Simulation summary

Formula	Space group	Case	Method	Remark	Isotropic hyperfine parameter a(⁶⁹Ga) [MHz]	Axial hyperfine coupling constant b of ⁶⁹Ga (with A∥ = a + 2b) [MHz]
cubic GaAs	-	pair made of substitutional tellurium on the arsenic site and arsenic on the gallium site, charge 0, spin 1/2, about C3v symmetry, nucleus: Ga with 4 As at 2.45 to 2.46 Å, 3.18 Å from the atom with the most spin, mean of 3 alike	r2SCAN on HSE06 geometries	rough, as it's sensitive to the k-mesh; the isotropic part lacks core polarization; in a test radical the isotropic part was over 25% off the all-electron value	-10.6	-1.61
monoclinic ZnGaInO<sub>4</sub>	P2/m	pair made of substitutional tungsten on the indium site and substitutional magnesium on the zinc site, Ga and Zn ordered in rows, charge +2, spin 1/2, on the In site with 6 O at a mean 2.19 Å, about C1 symmetry, nucleus: Ga with 5 O at 1.85 to 2.11 Å, 3.63 Å from the atom with the most spin	PBEsol on HSE06 geometries	sensitive to the k-mesh; the isotropic part lacks core polarization	22.4	1.35
wurtzite GaN	P63mc	Ca on Ga's site next to Mn on Ga's site, charge +1, spin 1, about Cs symmetry, nucleus: Ga with 4 N at 1.91 to 2.02 Å, 3.25 Å from the atom with the most spin, mean of 2 alike	r2SCAN on HSE06 geometries	the isotropic part lacks core polarization; in a test radical the isotropic part was over 25% off the all-electron value	25.5	2.52
cubic GaP	-	pair made of the hydrogen interstitial and substitutional cadmium on the gallium site, charge -1, spin 1/2, about C3v symmetry, nucleus: Ga with 4 P at 2.34 to 2.36 Å, 4.89 Å from the atom with the most spin, mean of 3 alike	DD-PBE0 on HSE06 geometries	this charge is never the stable one; the isotropic part lacks core polarization	36.9	0.94
beta-Ga2O3	C2/m	Be on Ga's site next to Ge on Ga's site, charge +1, spin 1/2, on the Ga site with 4 O at a mean 1.84 Å and the Ga site with 4 O at a mean 1.84 Å, about C1 symmetry, nucleus: Ga with 6 O at 1.91 to 2.09 Å, 2.09 Å from the atom with the most spin	PBEsol on HSE06 geometries	the isotropic part lacks core polarization	-56.2	-0.89
α-quartz SiO2	P3221	Ga on Si's site next to Ga on Si's site, charge -1, spin 1/2, about C1 symmetry, nucleus: Ga with 4 O at 1.77 to 1.92 Å, part of the defect, 1.92 Å from the atom with the most spin	HSE06	the isotropic part lacks core polarization	-67.6	-1.41